Simulation summary

| Compound | Space group | Case | Theory | Valence band maximum below the vacuum level [eV] |
|---|---|---|---|---|
| LTO La2CuO4 | - | (110)-oriented surface, top layer La, then O, from the bulk band edges | DFT-HSE06 | 3.7 |
| C14H16N2O8Zn | P-1 | (120) surface, ending in HO over H, from the bulk band edges | r²SCAN+rVV10 | 6.0 |
| Tutton salt Tl2Zn(SO4)2·6H2O | - | (100)-oriented surface, top layer O, then O and TlH, from the bulk band edges | DFT-HSE06 | 7.7 |
| Sc2O2Te | I4/mmm | (001)-oriented surface, top layer a half layer of Te, then Sc, from the bulk band edges | DFT-r2SCAN | 5.8 |
| Mg3Nb2O8 | C2/m | (110)-oriented surface, top layer a half layer of Mg, then O, O, Mg and Nb, from the bulk band edges | DFT-r2SCAN | 6.3 |
| GeSe2 | Ibam | (110) surface, ending in Se over Se and 2 Ge, from the bulk band edges | r²SCAN+rVV10 | 6.0 |
| Ag2Ga2TeSe3 | C2 | (20-1)-oriented surface, top layer Ag, then Se, from the bulk band edges | r²SCAN+rVV10 | 5.4 |
| Cs2Al2As2O7 | Imm2 | (110) surface, ending in half a plane of CsO2 over As, from the bulk band edges | DFT-HSE06 | 6.2 |